Calculated properties

LAK on r2SCAN geometries gives an H atom (neighbours Ga at 1.58 Å (which has 3 O), Ga at 2.19 Å (5 O); nearest O at 2.62 and 2.66 Å) at an O vacancy holding one H (charge -1; as H on metal; the missing O was bonded to 3 Ga; nearest metals Ga at 2.0 Å, Ga at 2.2 Å, Ga at 2.2 Å, Ga at 3.4 Å and In at 3.5 Å) in amorphous indium-gallium oxide (1:5 In:Ga) (remark: such values missed their lab check, which had only other elements; a learned potential made the glass; it may ionize in a larger cell; metals trap two of the electrons, and in HSE06 such forms are almost never as stable as charge +1) a ²H NMR quadrupolar coupling parameter C_Q of 0.085 MHz and a quadrupolar asymmetry of 0.08.

HSE06 on r2SCAN geometries predicts that an H atom (of a hydroxyl; nearest O at 0.991 and 1.72 Å; its O has In at 2.10 Å (which has 6 O), In at 2.11 Å (5 O), In at 2.25 Å (6 O)) at interstitial H (charge +1; as a hydroxyl; nearest metals In at 2.3 Å, In at 2.6 Å, In at 2.7 Å, In at 2.9 Å and In at 3.3 Å) in amorphous multicomponent oxide with In, Ga and Zn cations in a mole ratio of 3:1:1 (remark: such values missed their lab check, which had only other elements; a learned potential made the glass; includes a lasting rearrangement of the glass) has a ²H NMR quadrupolar coupling parameter C_Q of 0.218 MHz and a quadrupolar asymmetry of 0.07.

LAK on r2SCAN geometries gives an H atom (neighbours Zn at 1.53 Å (which has 2 O); nearest O at 2.73 and 3.01 Å) at an O vacancy with one H 2.4 Å away (charge -1; as H on metal; the missing O was bonded to 1 Ga and 3 Zn; the metals nearest to the vacant site are Zn at 1.6 Å, Ga at 1.8 Å, Zn at 2.0 Å, Zn at 2.5 Å and Zn at 3.5 Å) in amorphous gallium-zinc oxide (1:2 Ga:Zn) (remark: such values missed their lab check, which had only other elements; a learned potential made the glass; metals trap two of the electrons, and in HSE06 such forms are almost never as stable as charge +1) a ²H NMR quadrupolar coupling parameter C_Q of 0.079 MHz and a quadrupolar asymmetry of 0.03.

DFT (r2SCAN) predicts that an H atom (of a hydroxyl; nearest O at 0.987 and 1.79 Å; its O has In at 2.21 Å (which has 5 O), In at 2.22 Å (4 O)) at interstitial H (charge -1; as a hydroxyl; nearest metals In at 2.5 Å, In at 2.6 Å, In at 2.8 Å, In at 3.0 Å and In at 3.3 Å) in amorphous In-Ga oxide (In:Ga = 3:1) (remark: such values missed their lab check, which had only other elements; a learned potential made the glass; it may ionize in a larger cell; metals trap two of the electrons, and in HSE06 such forms are almost never as stable as charge +1) has a ²H NMR quadrupolar coupling parameter C_Q of 0.231 MHz and a quadrupolar asymmetry of 0.06.